Computed values

| Crystal | Space group | System | Functional | Remark | Result |
|---|---|---|---|---|---|
| Mg2Zn3SSe4 | R3m | +3% biaxial strain in the (10-10) plane, other dimensions held | PBEsol | - | orientationally averaged effective hole mass (harmonic average) 0.333 m0; strain energy per atom 16.26 meV/atom; avg. in-plane stress (+ = tension) 3.641 GPa |
| Ba3FeTa2O9 | P-3m1 | +3% biaxial strain in the (0001) plane, other dimensions held | r2SCAN | doubtful: the cells may be in different spin or electronic states, so their differences needn't come from the stated change | minimum first-shell distance around Ta 1.940 angstrom |
| MgTaCo₄Ga₂ | P4/mmm | +0.75% strain applied along the [110] axis | SevenNet-0 (machine-learned potential) | - | strain energy per atom 0.138 meV/atom; tension-positive uniaxial stress 0.443 GPa |
| Ta₅Ge₂C₃ | R-3m | - | PET-OMAD-S (machine-learned potential) | - | incompressibility 213 GPa |
| InGaSb₂ | P4/mmm | +1% strain applied along the [110] axis | r2SCAN | - | cell parameter a 4.203 angstrom; ρ 6.765 g/cm^3; maximum first-shell bond length around antimony 2.991 angstrom |
| AgCuSO₄ | I-4 | - | HSEsol | - | threshold energy for strong absorption (10 per micrometer) 5.209 eV; reflectance at 589 nm 8.093 %; refractive index at 589 nm 1.795; k at 589 nm 0.000; refractive index at 193 nm 1.976; k at 193 nm 0.134 |
| Pt₃Ni₄Cu | I4/mmm | - | r2SCAN | doubtful | modulus of rigidity (Hill average) 85.73 GPa; Young's modulus (Voigt–Reuss–Hill average) 227.8 GPa; second-order elastic constant C11 317.6 GPa; second-order elastic constant C12 171.7 GPa; second-order elastic constant C13 186.3 GPa; second-order elastic constant C33 276.0 GPa |
| PbMgSe2 | Cm | - | GAM | - | conduction-band effective mass 0.23 m0 |
| VPd₂Au | R-3m | - | PET-MAD-S 1.6 (machine-learned potential) | - | incompressibility 152 GPa |
| Hf₃Si₄C₇ | R3m | - | PBEsol | - | cell volume per atom 12.5 Å³/atom |
| KHgTe | C2/m | - | r2SCAN | - | cell volume per atom 36.0 Å³/atom |
| Cd3SeTe2 | I4/mmm | - | PBEsol | - | reflectance at 589 nm 40.92 %; refractive index at 589 nm 4.370; k at 589 nm 0.865; refractive index at 193 nm 1.323; k at 193 nm 1.463 |